Calculated properties

## model 2 of the a-SiO2/a-InGaZnO4 interface with a nearby oxygen vacancy, 0.5 Å into the amorphous SiO2 from interface 2, at a site bonded to 1 Si + 2 Zn
TASK results
remark: one site in one model; a metastable level in HSE06; includes a wider rearrangement of the stack; the same calculation in HSE06 missed its lab check
thermodynamic transition level ε(+1/0) relative to the valence band maximum of amorphous InGaZnO4: 0.63 eV

## reaction Ru(CH3C(O)CHC(CH2)O)(acac)(CO)2* → Ru(acac)(CO)2* + CH3C(O)CHC(CH2)O* on Ru(0001) precovered with 15.7 Si per nm², 1.59 nm² cell, acac: acetylacetonate
harmonic transition-state theory on rev-vdW-DF2 results
remark: this method missed its lab check on clean surfaces' barriers; the search may have missed a lower arrangement of the layer; the barrier may be far too high, as the top wasn't joined to the reactant; no saddle, as the path falls straight to the products; further bonds break past the saddle
log10 of the reverse reaction rate per site in s⁻¹ at unit coverages and 300 °C: -9.9

## gas-phase dissociation GaCl(OiPr)⁺ → Ga(OiPr)⁺ + Cl
ωB97M-V//ωB97X-D3(BJ) results
remark: not checked against measurements; the ion is at best metastable
dissociation energy (T = 0 K): 3.52 eV

## a-In–Ga–Zn–O with cation ratio In:Ga:Zn = 3:2:1, O atom (bonded to 3 Ga; 2.93 Å from the defect) at an O vacancy (charge 0; the missing O was bonded to 2 In and 1 Ga; nearest metals In at 1.8 Å, In at 2.3 Å, Ga at 2.6 Å, Ga at 3.0 Å and Ga at 3.3 Å)
r²SCAN results
remark: not checked against measurements; a learned potential made the glass; it may ionize in a larger cell; with the core hole its sign may differ
O 1s BE shift (initial state only) vs. mean O BE of the defect-free film: 0.36 eV
initial-state contribution to the O 1s binding energy shift, referenced to the same atom with no defect present: 0.16 eV

## gaseous (diisopropylamino)silane (SiH3(NiPr2)), Si atom (bonded to 3 H and N), isolated molecule
RPBE ΔSCF on r2SCAN+rVV10 geometries results
Si 2p3/2 XPS binding energy on the vacuum scale with single-line experimental calibration: 106.35 eV
EB(Si 2p3/2) − EB(Si 2p3/2 of Si bonded to 4 H in gas-phase SiH4): -0.75 eV

## (-111)-oriented monoclinic ZrO2 after surface hydroxylation (4.5 × 10¹⁴ OH/cm² in bridging sites), surface Zr atom (bonded to 6 O, and to F of the adsorbate; 1.7 Å below the adsorbate-free surface's top heavy atom) beside reacted HF (split into F (on Zr) and H (on O)), coverage 0.75 per nm²
r2SCAN+rVV10 results
remark: other products may be lower
shortest Zr–O bond length: 2.09 Å
d_max(Zr–O): 2.32 Å
Zr(surface)-F(adsorbate) bond distance: 2.03 Å

## deprotonation of [Si(H3SiO4)2(OH)2] to [Si(H2SiO4)(H3SiO4)(OH)2]⁻ and H⁺ in aqueous solution, ligand, in any protonation state: silicate
r2SCAN-D4/SMD//B3LYP-D4 with 12 explicit outer waters results
remark: the same calculation in ωB97M-V/SMD missed its lab check; the method's mean absolute error on like measurements is 2.6 log units
pKa value at 25 °C: 2.3

## aluminum (111) surface, bare before adsorption, with 14.5 × 10¹⁴ Br atoms/cm² adsorbed, removal of one surface atom as AlBr3(g), 0.83 nm² cell
rev-vdW-DF2//r2SCAN+rVV10 results
remark: not checked against measurements; a rebuilt layer, which a real surface needn't reach; an upper bound
lowest-energy removal cost among the sites examined, any ligands taken off the surface: 0.26 eV